| crystal | system | theory | remark | result |
|---|---|---|---|---|
| formation of MoH(O)(SiH₃O)Cl₂ from MoO₂Cl₂ and SiH₄ via gas-phase addition | - | ωB97M-V//ωB97X-D3(BJ) | - | Eckart tunnelling factor κ at 100 °C for the highest TS 1.1; Eckart tunnelling factor κ at 200 °C for the highest TS 1.1; Eckart tunnelling factor κ at 300 °C for the highest TS 1; Eckart tunnelling factor κ at 400 °C for the highest TS 1 |
| gas-phase oxidative addition Ir(MeCp) + CH4 → IrH(MeCp)(CH3) | - | ωB97M-V//ωB97X-D3(BJ) | - | Eckart tunneling correction factor for the highest transition state on the singlet pathway at 100 °C 1; Eckart tunneling correction factor for the highest transition state on the singlet pathway at 200 °C 1; Eckart tunneling correction factor for the highest transition state on the singlet pathway at 300 °C 1; Eckart tunneling correction factor for the highest transition state on the singlet pathway at 400 °C 1 |
| the gas-phase abstraction BBr3 + H → BBr2 + HBr | - | ωB97M-V//ωB97X-D3(BJ) | - | Eckart tunnelling factor κ at 100 °C for the highest TS 1.1; Eckart tunnelling factor κ at 200 °C for the highest TS 1; Eckart tunnelling factor κ at 300 °C for the highest TS 1; Eckart tunnelling factor κ at 400 °C for the highest TS 1 |
| oxidative addition reaction RhCl(PF₃)₂ + CH₃CH₂I → Rh(C₂H₅)ClI(PF₃)₂ in the gas phase | - | ωB97M-V//ωB97X-D3(BJ) | - | Eckart tunnelling factor κ at 100 °C for the highest TS 1.1; Eckart tunnelling factor κ at 200 °C for the highest TS 1; Eckart tunnelling factor κ at 300 °C for the highest TS 1; Eckart tunnelling factor κ at 400 °C for the highest TS 1 |
| gas-phase protolysis Rh(Me-amd)(CO)2 + HCl → RhCl(CO)2 + HMe-amd | HMe-amd: N,N'-dimethylacetamidine, Me-amd: N,N'-dimethylacetamidinate | ωB97M-V//ωB97X-D3(BJ) | - | Eckart tunnelling factor κ at 100 °C for the highest TS 1; Eckart tunnelling factor κ at 200 °C for the highest TS 1; Eckart tunnelling factor κ at 300 °C for the highest TS 1; Eckart tunnelling factor κ at 400 °C for the highest TS 1 |
| gas-phase protolysis MoO2Cl2 + (CH3)3CNH2 → MoO2((CH3)3CNH)Cl + HCl | - | ωB97M-V//ωB97X-D3(BJ) | - | Eckart tunnelling factor κ at 100 °C for the highest TS 1.3; Eckart tunnelling factor κ at 200 °C for the highest TS 1.2; Eckart tunnelling factor κ at 300 °C for the highest TS 1.1; Eckart tunnelling factor κ at 400 °C for the highest TS 1.1 |
| exchange reaction SiH₂Cl₂(g) + Al(CH₃)₃(g) → SiHCl₂CH₃(g) + AlH(CH₃)₂(g) | - | ωB97M-V//ωB97X-D3(BJ) | - | Eckart tunnelling factor κ at 100 °C for the highest TS 1; Eckart tunnelling factor κ at 200 °C for the highest TS 1; Eckart tunnelling factor κ at 300 °C for the highest TS 1; Eckart tunnelling factor κ at 400 °C for the highest TS 1 |
| the gas-phase abstraction ScBr3 + SiH3 → ScBr2 + SiH3Br | - | ωB97M-V//ωB97X-D3(BJ) | - | Eckart tunnelling factor κ at 100 °C for the highest TS 1; Eckart tunnelling factor κ at 200 °C for the highest TS 1; Eckart tunnelling factor κ at 300 °C for the highest TS 1; Eckart tunnelling factor κ at 400 °C for the highest TS 1 |
| the gas-phase reaction Si(CH3)3(NHSi(CH3)3) + Si(OH)(NH2)3 → Si(CH3)3(OSi(NH2)3) + Si(CH3)3(NH2) | second reactant: a molecular model of a silanol on nitride; surface modeled: silicon nitride | ωB97M-V//ωB97X-D3(BJ) | - | Eckart tunnelling factor κ at 100 °C for the highest TS 1; Eckart tunnelling factor κ at 200 °C for the highest TS 1; Eckart tunnelling factor κ at 300 °C for the highest TS 1; Eckart tunnelling factor κ at 400 °C for the highest TS 1 |
| exchange reaction WCl₆(g) + SiH₂I₂(g) → WCl₅I(g) + SiH₂ClI(g) | - | ωB97M-V//ωB97X-D3(BJ) | - | Eckart tunnelling factor κ at 100 °C for the highest TS 1; Eckart tunnelling factor κ at 200 °C for the highest TS 1; Eckart tunnelling factor κ at 300 °C for the highest TS 1; Eckart tunnelling factor κ at 400 °C for the highest TS 1 |
| exchange reaction MoF₆(g) + SiCl₄(g) → MoClF₅(g) + SiCl₃F(g) | - | ωB97M-V//ωB97X-D3(BJ) | - | Eckart tunnelling factor κ at 100 °C for the highest TS 1; Eckart tunnelling factor κ at 200 °C for the highest TS 1; Eckart tunnelling factor κ at 300 °C for the highest TS 1; Eckart tunnelling factor κ at 400 °C for the highest TS 1 |
| gas-phase reaction HfCpCl3 + SiH(OSiH3)3 → HfHCl3 + Si(OSiH3)3(cyclo[CHCHCHCHCH]) | second reactant: a molecular model of a hydride; surface modeled: silica | ωB97M-V//ωB97X-D3(BJ) | another of the model's groups binds in the highest saddle, which may lie too low | Eckart tunnelling factor κ at 100 °C for the highest TS 1; Eckart tunnelling factor κ at 200 °C for the highest TS 1; Eckart tunnelling factor κ at 300 °C for the highest TS 1; Eckart tunnelling factor κ at 400 °C for the highest TS 1 |
| gas-phase reaction C6H5NH2 + Si(OCH3)(OSiH3)3 → Si(OH)(OSiH3)3 + C6H5NHCH3 | second reactant: a molecular model of a methoxy group; surface modeled: silica | ωB97M-V//ωB97X-D3(BJ) | - | Eckart tunnelling factor κ at 100 °C for the highest TS 1.4; Eckart tunnelling factor κ at 200 °C for the highest TS 1.2; Eckart tunnelling factor κ at 300 °C for the highest TS 1.1; Eckart tunnelling factor κ at 400 °C for the highest TS 1.1 |
| gas-phase protolysis Co(acac)2 + HCl → Co(acac)Cl + Hacac | Hacac: acetylacetone (enol), acac: acetylacetonate | ωB97M-V//ωB97X-D3(BJ) | - | Eckart tunnelling factor κ at 100 °C for the highest TS 1; Eckart tunnelling factor κ at 200 °C for the highest TS 1; Eckart tunnelling factor κ at 300 °C for the highest TS 1; Eckart tunnelling factor κ at 400 °C for the highest TS 1 |
| gas-phase addition reaction Rh[MeC(NMe)2](CO) + NH₃ → RhH[MeC(NMe)2](NH₂)(CO) | Me-amd: N,N'-dimethylacetamidinate | ωB97M-V//ωB97X-D3(BJ) | - | Eckart tunnelling factor κ at 100 °C for the highest TS 1.6; Eckart tunnelling factor κ at 200 °C for the highest TS 1.4; Eckart tunnelling factor κ at 300 °C for the highest TS 1.2; Eckart tunnelling factor κ at 400 °C for the highest TS 1.2 |
| the gas-phase reaction Si(CH3)3(OCH3) + SiH3OH → Si(CH3)3(OSiH3) + CH3OH | second reactant: a molecular model of a lone silanol, in its smallest model; surface modeled: silica | ωB97M-V//ωB97X-D3(BJ) | - | Eckart tunnelling factor κ at 100 °C for the highest TS 1.1; Eckart tunnelling factor κ at 200 °C for the highest TS 1; Eckart tunnelling factor κ at 300 °C for the highest TS 1; Eckart tunnelling factor κ at 400 °C for the highest TS 1 |